Simulation summary

Compound	System	Functional	Remark	Result
F* on Mo(110) with 3.6 pre-adsorbed F* per nm²	surface cell area 1.12 nm²	rev-vdW-DF2	-	adsorbate net charge from Bader charge analysis -0.70 e; adsorption-induced work function shift Δφ 0.22 eV; highest harmonic vibrational frequency of the adsorbate 397 cm-1
SiCl$_2$ adsorbate on the clean (111) surface of copper	adsorbed as the whole molecule, 1.14 per square nanometre	r²SCAN+rVV10	a lower site may have been missed; at best metastable, as a reacted form is lower in r2SCAN+rVV10	Q$_{Bader}$(adsorbate), net 0.06 e; ΔWF on adsorption 0.18 eV
RhCl2 adsorbed on Si-terminated MnP-type RhSi(011) (axes b < a < c)	-	rev-vdW-DF2	some starts fell apart, so it may be short-lived	adsorbate net charge from Bader charge analysis -1.20 e; Δφ on adsorption at 1.58 nm² per adsorbate 0.46 eV; highest harmonic vibrational frequency of the adsorbate 306 cm-1
Ir(C$_2$H$_4$) adsorbed on Ir(111) with an Zn precoverage of 9.7 nm⁻²	surface cell area 1.03 nm²	rev-vdW-DF2	-	adsorbate net charge from Bader charge analysis -0.35 e; adsorption-induced work function shift Δφ -0.12 eV; highest harmonic vibrational frequency of the adsorbate 3112 cm-1
GeCl$_4$ adsorbed on Ru(0001)-(2×2)-O with 0.25 ML O in hcp hollows	adsorbed as the whole molecule, 0.99 per square nanometre	r²SCAN+rVV10	at best metastable, as a reacted form is lower in r2SCAN+rVV10	Q$_{Bader}$(adsorbate), net -0.02 e; ΔWF on adsorption -0.40 eV
BO on the Si-terminated (111) surface of CoSi$_2$	-	rev-vdW-DF2	-	adsorbate net charge from Bader charge analysis -0.29 e; Δφ on adsorption at 1.12 nm² per adsorbate 0.73 eV; highest harmonic vibrational frequency of the adsorbate 1765 cm-1
CHCHCHC adsorbate on the silicon-terminated (112) face of tetragonal-phase WSi$_2$	-	rev-vdW-DF2	-	adsorbate net charge from Bader charge analysis -2.34 e; Δφ on adsorption at 1.24 nm² per adsorbate -0.30 eV; highest harmonic vibrational frequency of the adsorbate 3077 cm-1
Cp adsorbed on Al/Ni-terminated NiAl(110) precovered with 6.4 Al(CH3) per nm²	surface cell area 0.94 nm²	rev-vdW-DF2	-	adsorbate net charge from Bader charge analysis -0.15 e; adsorption-induced work function shift Δφ 0.78 eV; highest harmonic vibrational frequency of the adsorbate 3144 cm-1
H2S adsorbed on α-cristobalite SiO2(101) with 4.9 OCH3 per nm²	coverage 0.61 per nm², intact	r²SCAN+rVV10	distant slab atoms move, so it may depend on the cell's size	Q$_{Bader}$(adsorbate), net 0.01 e; adsorption-induced change in vacuum level, ΔE$_{vac}$ 0.27 eV
MeCHO adsorbed on bare RuO2(110)	adsorbed as the whole molecule, 0.85 per square nanometre	r²SCAN+rVV10	the slab's magnetism is unchecked; the slab's magnetism is probably much exaggerated	Q$_{Bader}$(adsorbate), net 0.15 e; ΔWF on adsorption -0.28 eV; absolute Hirshfeld spin moment of the adsorbate 0.25 μ_B
ZrCl$_4$ adsorbed on the hydroxylated ($\bar{1}$11) surface of monoclinic HfO$_2$ carrying 2.3 terminal OH, 2.3 bridging OH and 2.3 H$_2$O per nm²	adsorbed as the whole molecule, 0.76 per square nanometre	r²SCAN+rVV10	a bond of the surface opens	Q$_{Bader}$(adsorbate), net -0.16 e; adsorption-induced change in vacuum level, ΔE$_{vac}$ 0.96 eV
atomic O adsorbed on W(110), with half a layer of O in threefold hollows (2×1)	coverage 0.88 per nm²	r²SCAN+rVV10	a bond of the surface opens	Q$_{Bader}$(adsorbate), net -1.13 e; ΔWF on adsorption 0.16 eV; absolute Hirshfeld spin moment of the adsorbate 0.00 μ_B